compound & symmetry & case & method & remark & result \\
\hline
IGZO & #10 & oxygen vacancy adjacent to a gallium vacancy, Ga and Zn ordered in rows, charge 0, spin 1/2, on the O site with 2 Ga and 2 Zn at a mean 1.99 Å, about C1 symmetry, nucleus: Ga with 5 O at 1.88 to 2.12 Å, 3.86 Å from the atom with the most spin & PBEsol on HSE06 geometries & - & ⁶⁹Ga quadrupolar coupling constant C$_Q$ 13.2 MHz; Voronoi spin population of the atom 0.001 electrons \\
β-gallium oxide & #12 & gallium vacancy, charge +2, spin 3/2, on the Ga site with 4 O at a mean 1.84 Å, about C1 symmetry, nucleus: Ga with 6 O at 1.85 to 2.22 Å, part of the defect, 3.5 Å from the atom with the most spin & DD-PBE0 on HSE06 geometries & a lower, rearranged state exists; the state is in doubt; the ground state is unsure & ⁶⁹Ga quadrupolar coupling constant C$_Q$ 34.1 MHz; Voronoi spin population of the atom -0.013 electrons \\
gallium nitride & - & gallium vacancy adjacent to tin at the gallium position, charge -1, spin 1/2, about C1 symmetry, nucleus: Ga with 4 N at 1.92 to 1.96 Å, 1.92 Å from the atom with the most spin, the higher in isotropic coupling's size of 2 such & DFT-HSE06 & - & ⁶⁹Ga quadrupolar coupling constant C$_Q$ 12.3 MHz; quadrupole asymmetry parameter 0.44; Voronoi spin population of the atom -0.004 electrons; N$_s$↑ − N$_s$↓ in the atom's PAW sphere -0.006 electrons; site-projected net spin of p character (PAW sphere) -0.011 electrons; d-projected spin magnetization within the atom's PAW sphere 0.009 electrons \\